Calculated properties

crystal  space group  method  result
PdGeO4  C2/m  r²SCAN+rVV10  one-dimensional r.m.s. amplitude of vibration of palladium atoms at 0 K 0.029 angstrom; one-dimensional r.m.s. amplitude of vibration of germanium atoms at 0 K 0.035 angstrom; one-dimensional r.m.s. amplitude of vibration of oxygen atoms at 0 K 0.050 angstrom
MnFeSi  P-62m  DFT-r2SCAN  one-dimensional r.m.s. amplitude of vibration of manganese atoms at 0 K 0.043 angstrom; one-dimensional r.m.s. amplitude of vibration of iron atoms at 0 K 0.039 angstrom; one-dimensional r.m.s. amplitude of vibration of silicon atoms at 0 K 0.046 angstrom
NaNdS2  R-3m  DFT-r2SCAN  one-dimensional r.m.s. amplitude of vibration of sodium atoms at 0 K 0.074 angstrom; one-dimensional r.m.s. amplitude of vibration of neodymium atoms at 0 K 0.036 angstrom; one-dimensional r.m.s. amplitude of vibration of sulfur atoms at 0 K 0.053 angstrom
Cs3AuGe4  Pmmn  DFT-r2SCAN  one-dimensional r.m.s. amplitude of vibration of cesium atoms at 0 K 0.055 angstrom; one-dimensional r.m.s. amplitude of vibration of gold atoms at 0 K 0.041 angstrom; one-dimensional r.m.s. amplitude of vibration of germanium atoms at 0 K 0.051 angstrom
AgBiZrS4  Imma  DFT-r2SCAN  one-dimensional r.m.s. amplitude of vibration of silver atoms at 0 K 0.050 angstrom; one-dimensional r.m.s. amplitude of vibration of bismuth atoms at 0 K 0.037 angstrom; one-dimensional r.m.s. amplitude of vibration of zirconium atoms at 0 K 0.042 angstrom; one-dimensional r.m.s. amplitude of vibration of sulfur atoms at 0 K 0.053 angstrom
TmCoIn5  P4/mmm  DFT-r2SCAN  one-dimensional r.m.s. amplitude of vibration of thulium atoms at 0 K 0.034 angstrom; one-dimensional r.m.s. amplitude of vibration of cobalt atoms at 0 K 0.044 angstrom; one-dimensional r.m.s. amplitude of vibration of indium atoms at 0 K 0.039 angstrom
Rh2Al9  P21/c  DFT-r2SCAN  one-dimensional r.m.s. amplitude of vibration of rhodium atoms at 0 K 0.032 angstrom; one-dimensional r.m.s. amplitude of vibration of aluminum atoms at 0 K 0.056 angstrom
Rb2NaVF6  R-3m  r²SCAN+U  one-dimensional r.m.s. amplitude of vibration of rubidium atoms at 0 K 0.049 angstrom; one-dimensional r.m.s. amplitude of vibration of sodium atoms at 0 K 0.061 angstrom; one-dimensional r.m.s. amplitude of vibration of vanadium atoms at 0 K 0.041 angstrom; one-dimensional r.m.s. amplitude of vibration of fluorine atoms at 0 K 0.069 angstrom
Mg2PdO4  Cmmm  DFT-r2SCAN  one-dimensional r.m.s. amplitude of vibration of magnesium atoms at 0 K 0.050 angstrom; one-dimensional r.m.s. amplitude of vibration of palladium atoms at 0 K 0.029 angstrom; one-dimensional r.m.s. amplitude of vibration of oxygen atoms at 0 K 0.051 angstrom
Sc2Zr3Fe2  C2/m  DFT-r2SCAN  one-dimensional r.m.s. amplitude of vibration of scandium atoms at 0 K 0.049 angstrom; one-dimensional r.m.s. amplitude of vibration of zirconium atoms at 0 K 0.039 angstrom; one-dimensional r.m.s. amplitude of vibration of iron atoms at 0 K 0.047 angstrom
Ag3Bi3SnS8  R-3m  DFT-r2SCAN  one-dimensional r.m.s. amplitude of vibration of silver atoms at 0 K 0.052 angstrom; one-dimensional r.m.s. amplitude of vibration of bismuth atoms at 0 K 0.037 angstrom; one-dimensional r.m.s. amplitude of vibration of tin atoms at 0 K 0.039 angstrom; one-dimensional r.m.s. amplitude of vibration of sulfur atoms at 0 K 0.058 angstrom
CrNb4S8  P63/mmc  DFT-r2SCAN  one-dimensional r.m.s. amplitude of vibration of chromium atoms at 0 K 0.041 angstrom; one-dimensional r.m.s. amplitude of vibration of niobium atoms at 0 K 0.033 angstrom; one-dimensional r.m.s. amplitude of vibration of sulfur atoms at 0 K 0.045 angstrom
defect chalcopyrite mercury gallium telluride  -  r²SCAN+rVV10  one-dimensional r.m.s. amplitude of vibration of mercury atoms at 0 K 0.043 angstrom; one-dimensional r.m.s. amplitude of vibration of gallium atoms at 0 K 0.047 angstrom; one-dimensional r.m.s. amplitude of vibration of tellurium atoms at 0 K 0.041 angstrom
Na2AgAs  Cmcm  DFT-r2SCAN  one-dimensional r.m.s. amplitude of vibration of sodium atoms at 0 K 0.077 angstrom; one-dimensional r.m.s. amplitude of vibration of silver atoms at 0 K 0.046 angstrom; one-dimensional r.m.s. amplitude of vibration of arsenic atoms at 0 K 0.047 angstrom
In2AsP  P-4m2  r²SCAN+rVV10  one-dimensional r.m.s. amplitude of vibration of indium atoms at 0 K 0.041 angstrom; one-dimensional r.m.s. amplitude of vibration of arsenic atoms at 0 K 0.042 angstrom; one-dimensional r.m.s. amplitude of vibration of phosphorus atoms at 0 K 0.050 angstrom
Zn3Mn9O16  P-4m2  r²SCAN+U  one-dimensional r.m.s. amplitude of vibration of zinc atoms at 0 K 0.041 angstrom; one-dimensional r.m.s. amplitude of vibration of manganese atoms at 0 K 0.039 angstrom; one-dimensional r.m.s. amplitude of vibration of oxygen atoms at 0 K 0.053 angstrom
Na3Ca3GaP4  P63mc  DFT-r2SCAN  one-dimensional r.m.s. amplitude of vibration of sodium atoms at 0 K 0.074 angstrom; one-dimensional r.m.s. amplitude of vibration of calcium atoms at 0 K 0.055 angstrom; one-dimensional r.m.s. amplitude of vibration of gallium atoms at 0 K 0.043 angstrom; one-dimensional r.m.s. amplitude of vibration of phosphorus atoms at 0 K 0.054 angstrom
SrZnVF6  P312  r²SCAN+U  one-dimensional r.m.s. amplitude of vibration of strontium atoms at 0 K 0.042 angstrom; one-dimensional r.m.s. amplitude of vibration of zinc atoms at 0 K 0.044 angstrom; one-dimensional r.m.s. amplitude of vibration of vanadium atoms at 0 K 0.044 angstrom; one-dimensional r.m.s. amplitude of vibration of fluorine atoms at 0 K 0.068 angstrom
AgGaSnSe4  I-4  r²SCAN+rVV10  one-dimensional r.m.s. amplitude of vibration of silver atoms at 0 K 0.053 angstrom; one-dimensional r.m.s. amplitude of vibration of gallium atoms at 0 K 0.047 angstrom; one-dimensional r.m.s. amplitude of vibration of tin atoms at 0 K 0.040 angstrom; one-dimensional r.m.s. amplitude of vibration of selenium atoms at 0 K 0.046 angstrom
Ni4TiGeO8  F-43m  r²SCAN+U  one-dimensional r.m.s. amplitude of vibration of nickel atoms at 0 K 0.038 angstrom; one-dimensional r.m.s. amplitude of vibration of titanium atoms at 0 K 0.037 angstrom; one-dimensional r.m.s. amplitude of vibration of germanium atoms at 0 K 0.033 angstrom; one-dimensional r.m.s. amplitude of vibration of oxygen atoms at 0 K 0.052 angstrom
Sr2SiSe2S2  P21/m  r²SCAN+rVV10  one-dimensional r.m.s. amplitude of vibration of strontium atoms at 0 K 0.047 angstrom; one-dimensional r.m.s. amplitude of vibration of silicon atoms at 0 K 0.048 angstrom; one-dimensional r.m.s. amplitude of vibration of selenium atoms at 0 K 0.049 angstrom; one-dimensional r.m.s. amplitude of vibration of sulfur atoms at 0 K 0.054 angstrom
Zn2Ge3O8  P4332  DFT-r2SCAN  one-dimensional r.m.s. amplitude of vibration of zinc atoms at 0 K 0.040 angstrom; one-dimensional r.m.s. amplitude of vibration of germanium atoms at 0 K 0.034 angstrom; one-dimensional r.m.s. amplitude of vibration of oxygen atoms at 0 K 0.051 angstrom
La3AlCrS7  P21  DFT-r2SCAN  one-dimensional r.m.s. amplitude of vibration of lanthanum atoms at 0 K 0.038 angstrom; one-dimensional r.m.s. amplitude of vibration of aluminum atoms at 0 K 0.051 angstrom; one-dimensional r.m.s. amplitude of vibration of chromium atoms at 0 K 0.049 angstrom; one-dimensional r.m.s. amplitude of vibration of sulfur atoms at 0 K 0.053 angstrom
ScFe4P2  P42/mnm  DFT-r2SCAN  one-dimensional r.m.s. amplitude of vibration of scandium atoms at 0 K 0.046 angstrom; one-dimensional r.m.s. amplitude of vibration of iron atoms at 0 K 0.043 angstrom; one-dimensional r.m.s. amplitude of vibration of phosphorus atoms at 0 K 0.048 angstrom
Ca3Bi2Te6  R-3m  r²SCAN+rVV10  one-dimensional r.m.s. amplitude of vibration of calcium atoms at 0 K 0.054 angstrom; one-dimensional r.m.s. amplitude of vibration of bismuth atoms at 0 K 0.038 angstrom; one-dimensional r.m.s. amplitude of vibration of tellurium atoms at 0 K 0.041 angstrom
BaHgO2  R-3m  DFT-r2SCAN  one-dimensional r.m.s. amplitude of vibration of barium atoms at 0 K 0.040 angstrom; one-dimensional r.m.s. amplitude of vibration of mercury atoms at 0 K 0.040 angstrom; one-dimensional r.m.s. amplitude of vibration of oxygen atoms at 0 K 0.067 angstrom
lithium barium fluoride (LiBaF3)  Pm-3m  DFT-r2SCAN  one-dimensional r.m.s. amplitude of vibration of lithium atoms at 0 K 0.081 angstrom; one-dimensional r.m.s. amplitude of vibration of barium atoms at 0 K 0.037 angstrom; one-dimensional r.m.s. amplitude of vibration of fluorine atoms at 0 K 0.065 angstrom
RbInTe2  I4/mcm  r²SCAN+rVV10  one-dimensional r.m.s. amplitude of vibration of rubidium atoms at 0 K 0.055 angstrom; one-dimensional r.m.s. amplitude of vibration of indium atoms at 0 K 0.044 angstrom; one-dimensional r.m.s. amplitude of vibration of tellurium atoms at 0 K 0.044 angstrom
Dy2NiMnO6  P21/c  r²SCAN+U  one-dimensional r.m.s. amplitude of vibration of dysprosium atoms at 0 K 0.030 angstrom; one-dimensional r.m.s. amplitude of vibration of nickel atoms at 0 K 0.037 angstrom; one-dimensional r.m.s. amplitude of vibration of manganese atoms at 0 K 0.033 angstrom; one-dimensional r.m.s. amplitude of vibration of oxygen atoms at 0 K 0.053 angstrom
Ca2CuO2Br2  I4/mmm  r²SCAN+rVV10  one-dimensional r.m.s. amplitude of vibration of calcium atoms at 0 K 0.051 angstrom; one-dimensional r.m.s. amplitude of vibration of copper atoms at 0 K 0.039 angstrom; one-dimensional r.m.s. amplitude of vibration of oxygen atoms at 0 K 0.060 angstrom; one-dimensional r.m.s. amplitude of vibration of bromine atoms at 0 K 0.048 angstrom
elpasolite Cs2KFeF6  -  r²SCAN+U  one-dimensional r.m.s. amplitude of vibration of cesium atoms at 0 K 0.047 angstrom; one-dimensional r.m.s. amplitude of vibration of potassium atoms at 0 K 0.055 angstrom; one-dimensional r.m.s. amplitude of vibration of iron atoms at 0 K 0.042 angstrom; one-dimensional r.m.s. amplitude of vibration of fluorine atoms at 0 K 0.074 angstrom
rhodium phosphate (RhPO4)  Imma  DFT-r2SCAN  one-dimensional r.m.s. amplitude of vibration of rhodium atoms at 0 K 0.029 angstrom; one-dimensional r.m.s. amplitude of vibration of phosphorus atoms at 0 K 0.038 angstrom; one-dimensional r.m.s. amplitude of vibration of oxygen atoms at 0 K 0.053 angstrom